| Formula | Space group | Case | Functional | Remark | Result |
|---|---|---|---|---|---|
| clean InAs(110) | - | reaction AsH2C(CH3)3(g) → AsHC(CH3)3* + H* (dissociative adsorption; AsHC(CH3)3 goes to the In atom and H to the As atom) at two bonded surface atoms (bare In and bare As), 1.57 nm² cell | transition-state theory on r2SCAN+rVV10 | this method missed its lab check on barriers | log₁₀ of the first-order rate constant for reaction from the adsorbed state, in s⁻¹, at 400 °C 4.2; log₁₀ of the first-order rate constant for reaction from the adsorbed state, in s⁻¹, at 550 °C 5.7; log₁₀ of the first-order rate constant for reaction from the adsorbed state, in s⁻¹, at 700 °C 6.9 |
| cubic lanthana | - | N_i, μi = μi(pure element) for every species | HSE06 | a lower state may be missing; not checked against measurements | E_form at the VBM (q = -3) 12.30 eV |
| single copper adatom at an A-type step, with its square microfacet, on Re(0001) | - | - | r2SCAN+rVV10 | - | relative energy of the lower-edge step site (terrace = 0) -0.779 eV |
| monoclinic HfO2 | P21/c | C on O's site next to Ti on Hf's site, charge +1, spin 1/2, on the O site with 3 Hf at a mean 2.08 Å, about C1 symmetry, nucleus: O with 2 Hf at 2.01 to 2.02 Å and 1 Ti at 2.23 Å, 2.59 Å from the atom with the most spin | r2SCAN on HSE06 geometries | this charge is never the stable one | local spin population from Voronoi analysis 0.042 electrons |
| Ir(EtCp)(chd) adsorbed on Ir(100) | - | chd: 1,3-cyclohexadiene | r2SCAN+rVV10//rev-vdW-DF2 | the same calculation in rev-vdW-DF2 missed its lab check on binding energies; an adsorbed state has a lower form, perhaps behind a barrier | adsorption Gibbs free energy ΔG_ads(T, p) at T = 200 °C and p = 10 Pa, harmonic approximation -0.61 eV; adsorption Gibbs free energy ΔG_ads(T, p) at T = 300 °C and p = 10 Pa, harmonic approximation -0.33 eV; adsorption Gibbs free energy ΔG_ads(T, p) at T = 400 °C and p = 10 Pa, harmonic approximation -0.05 eV |
| monoclinic gallium(III) oxide | - | N_O, charge +1, at a 3-fold site of O, Cs symmetry, atom: the defect's N, with 1 O and 3 Ga as neighbours | r2SCAN | - | largest eigenvalue of the on-site force-constant matrix (all other atoms held fixed) 21.8 eV/Å²; self-force constant along the middle principal axis with the rest of the lattice frozen 21.5 eV/Å²; on-site IFC (softest axis, other atoms fixed) 17.2 eV/Å² |
| non-crystalline Al2O3 confined between the (001) faces of two TiN electrodes | - | added O atom (bonded to 2 Al at 1.86 to 1.91 Å and 1 Ti at 1.97 Å; 1.9 Å into the amorphous Al2O3 from the electrode's outer plane) at interstitial O (1.9 Å into the amorphous Al2O3 from the electrode's outer plane) in a stack | LAK ΔSCF on r2SCAN geometries | atoms' shifts narrowly missed their lab check; one small model of the interface; the stack has a lower, rebuilt form; includes a wider rearrangement of the stack; the oxide's binding energies are probably too high | O 1s BE (vs. EF, calibrated to one measured line) 530.62 eV |
| titanium in place of silicon close to where SiO2 meets the polar surfaces of the 4H polytype of SiC | - | 1.3 Å into the 4H-SiC from interface 2, the C face, (000-1), of 4H-SiC against SiO2, at a site bonded to 4 C, Fermi level at the VBM of 4H-SiC, against hcp Ti and Si | HISS | one site in one model; includes a wider rearrangement of the stack; a hybrid's energy for a metal is a doubtful reference; not checked against measurements | defect formation energy in charge state +2 1.85 eV |
| bare (111)-oriented nickel surface | - | ordered monolayer of the carboxylic acid C12H25NO2 (R-COOH → RCOO* + ½ H2, R = 11-aminoundecyl), surface density 4.81 molecules per nm², 1 in each cell | rev-vdW-DF2 | this kind of calculation missed its lab check | d_SAM (top uncoated-surface atom to top adsorbate atom, excl. H) 15.3 Å |
| initially bare diamond(100), with symmetric dimers (2×1), after adsorbing 7.9 HF per nm² | - | removal of one surface atom as CF4(g), 1.01 nm² cell | rev-vdW-DF2//r2SCAN+rVV10 | not checked against measurements; an upper bound; r2SCAN+rVV10's magnetism here may be an artefact | E_removal (easiest site found, any ligands from the surface) 8.45 eV |
| beta-silicon nitride | - | C_Si–Ge_Si center, total magnetization (μB): 1 for q = -1, 0 for q = -2 | r2SCAN | - | ΔQ in the one-dimensional configuration coordinate diagram (-1/-2) 2.30 amu^½ Å; largest atomic displacement between the -1 and -2 charge states 0.40 Å |
| homogeneous gas reaction in which SiHCl3 and BBr3 swap ligands to yield SiBrCl3 and BHBr2 | - | - | r2SCAN-D4//ωB97X-D3(BJ) | not checked against measurements | H(TS) − H(separated reactants) at 298 K on the singlet (S = 0) surface 98.4 kJ/mol |